Simulation summary

At the harmonic transition-state theory on rev-vdW-DF2 level, the reaction HCN(a) → CH(a) + N(a) on PtSi(011), Si termination, b < a < c axis convention (remark: this method missed its lab check on barriers; the surface itself rearranges; a much lower path may exist) shows a log10 of the forward rate constant in s⁻¹ at 200 °C of -9.4, a log10 of the forward rate constant in s⁻¹ at 300 °C of -5.6, a log10 of the forward rate constant in s⁻¹ at 400 °C of -2.9 and a log10 of the reaction probability per incident gas molecule at 300 °C of -12.6.
According to harmonic transition-state theory on RPBE//rev-vdW-DF2, CO2* dissociation to CO* + O* at the (211) surface of iridium has a log10 of the forward rate constant in s⁻¹ at 200 °C of 7.0, a log10 of the forward rate constant in s⁻¹ at 300 °C of 7.9, a log10 of the forward rate constant in s⁻¹ at 400 °C of 8.6, a log10 kb (s⁻¹ per site, unit coverages) at 300 °C of -3.9 and a log10 of the reaction probability per incident gas molecule at 300 °C of -7.2.
According to harmonic transition-state theory on optB88-vdW//rev-vdW-DF2, the reaction Al(C2H5)2* + TiCpCl3* → Al(C2H5)2Cl* + TiCpCl2* on Al-terminated Al3Ti(110) (remark: the same calculation in rev-vdW-DF2 missed its lab check on barriers; a lower minimum lies just before the saddle) has a log10 of the forward rate constant in site⁻¹ s⁻¹ at 200 °C and unit coverages of 11.7, a log10 of the forward rate constant in site⁻¹ s⁻¹ at 300 °C and unit coverages of 11.5 and a log10 of the forward rate constant in site⁻¹ s⁻¹ at 400 °C and unit coverages of 11.5.
According to harmonic transition-state theory on optB88-vdW//rev-vdW-DF2, dissociation of adsorbed SiBr3Cl into SiBr3* and Cl* on Si-terminated TaSi2(10-12) (remark: the same calculation in rev-vdW-DF2 missed its lab check on barriers; only an estimate, as no saddle converged) has a log10 of the forward rate constant in s⁻¹ at 200 °C of 5.3, a log10 of the forward rate constant in s⁻¹ at 300 °C of 6.5, a log10 of the forward rate constant in s⁻¹ at 400 °C of 7.4, a log10 kb (s⁻¹ per site, unit coverages) at 300 °C of -3.3 and a log10 of the reaction probability per incident gas molecule at 300 °C of -5.3.
According to harmonic transition-state theory on optB88-vdW//rev-vdW-DF2, the reaction (MeCp)* + O* → cyclo[C(CH2)CHCHCHCH]* + OH* on Rh(111) (remark: the same calculation in rev-vdW-DF2 missed its lab check on barriers; the barrier may be too low, as DFT didn't follow the whole path) has a log10 of the forward rate constant in site⁻¹ s⁻¹ at 200 °C and unit coverages of 2.1, a log10 of the forward rate constant in site⁻¹ s⁻¹ at 300 °C and unit coverages of 4.0, a log10 of the forward rate constant in site⁻¹ s⁻¹ at 400 °C and unit coverages of 5.3 and a log10 kb (s⁻¹ per site, unit coverages) at 300 °C of 3.0.
At the harmonic transition-state theory on rev-vdW-DF2 level, the reaction Mo(CH2CHCH2)Cp(CO)2* → MoCp(CO)2* + CH2CHCH2* on Mo(110) precovered with 1.1 (Cp) per nm² (cell cross-section 1.75 nm^2) (remark: this method missed its lab check on clean surfaces' barriers; it may split as it lands; the saddle has no imaginary mode on a rigid slab; may be too fast, as any rise to the separated fragments isn't counted) shows a log10 of the forward rate constant in s⁻¹ at 200 °C of 11.7, a log10 of the forward rate constant in s⁻¹ at 300 °C of 11.9 and a log10 of the forward rate constant in s⁻¹ at 400 °C of 12.0.
At the harmonic transition-state theory on optB88-vdW//rev-vdW-DF2 level, the elementary step SiH2N(CH3)2* → SiHN(CH3)2* + H* at the Co/Si-terminated (100) surface of CoSi (remark: the same calculation in rev-vdW-DF2 missed its lab check on barriers) shows a log10 of the forward rate constant in s⁻¹ at 200 °C of 9.8, a log10 of the forward rate constant in s⁻¹ at 300 °C of 10.4, a log10 of the forward rate constant in s⁻¹ at 400 °C of 10.9 and a log10 kb (s⁻¹ per site, unit coverages) at 300 °C of 12.6.
According to harmonic transition-state theory on rev-vdW-DF2, the reaction AlHF2* → AlF2* + H* on Al/Ir-terminated IrAl(110) (remark: this method missed its lab check on barriers; a bond is so stretched that an adsorbate may be little more than its pieces) has a log10 of the forward rate constant in s⁻¹ at 200 °C of 11.7, a log10 of the forward rate constant in s⁻¹ at 300 °C of 12.0 and a log10 of the forward rate constant in s⁻¹ at 400 °C of 12.2.